When orthorhombic CdGaSbTe (space group Pmn2<sub>1</sub>, No. 31) is calculated with r²SCAN, the total magnetic moment per atom is 0.00 μ_B/atom.
When hexagonal SrNi<sub>3</sub>Ga<sub>2</sub> (space group P6/mmm, No. 191) is calculated with r²SCAN, the r2SCAN electron-phonon resistivity at room temperature in the lowest-resistivity direction, including any SOC correction is 5.42 μΩ-cm.
We ran r²SCAN+rVV10 on carlfriesite (CaTe<sub>3</sub>O<sub>8</sub>) and found that its B<sub>0</sub> is 79 GPa.
We ran rev-vdW-DF2 on Nb5Se2 (space group I4/mmm) and found that its cell volume per atom is 18.8 Å³/atom.
When Cu2CoTeO6 (space group I212121) is calculated with r²SCAN+U+rVV10, the cell volume per atom is 10.9 Å³/atom.
When a (100)-oriented surface of monoclinic Cu<sub>2</sub>HgGeTe<sub>3</sub>S (space group Cm, No. 8) is calculated with r²SCAN+rVV10, the surface energy per unit area is 0.48 J/m2.
We ran r²SCAN on Ca2In3Sn3 (space group R-3m) and found that its r2SCAN electron-phonon resistivity at room temperature in the lowest-resistivity direction is 19.25 μΩ-cm, its maximum-to-minimum directional resistivity ratio from the r²SCAN functional is 1.10, its ρ<sub>ph</sub>(77 K) from Ziman's formula with r2SCAN is 4.38 μΩ-cm, its temperature coefficient of the phonon-limited resistivity at room temperature in r2SCAN is 0.341 % per K, its Drude relaxation time at room temperature (r2SCAN) is 5.0 fs and its r2SCAN plasma frequency is 7.04 eV.
When CuAlSiO4 (space group R3c) is calculated with r²SCAN, of the electrons alone, at long wavelengths, the birefringence is 0.041 and the refractive index (RI) is 1.545.
When ZrNbNi6 (space group P-6m2) is calculated with revTPSS, the E<sub>f</sub> is -0.37 eV per atom.
When Hg2Nb2O7 (space group Fd-3m) (gap: HSE06, wavelength: 589, thickness: 500) is calculated with r²SCAN, the calculated Kane energy at the minimum direct band gap is 1.84 eV.
When a (010)-oriented surface of orthorhombic BaTi<sub>2</sub>O<sub>5</sub> (barium dititanate) (space group Cmcm, No. 63) is calculated with r²SCAN, the IP is 5.89 eV.
When orthorhombic Ti<sub>5</sub>FeCo<sub>6</sub> (space group Immm, No. 71) is calculated with r²SCAN, the calculated electronic band gap is 0.00 eV.